We ran GGA-PBE on the (11-20) surface of MnBi (space group P63/mmc) (4.3 Å film) and found that its net spin moment is 1.66 μ_B/atom.
We ran GGA-PBEsol on the (110) orthorhombic FeCoPtNi surface (space group Pmm2, no. 25) (8.4 Å film) and found that its net spin moment is 1.40 μ_B/atom.